Compound & Symmetry & Case & Method & Calculated band-gap energy [eV] \\
\hline
Fe$_2$CuAl$_3$ & P4/mmm & +1.5% uniaxial deformation along [110] & HSE06 & 0.0 \\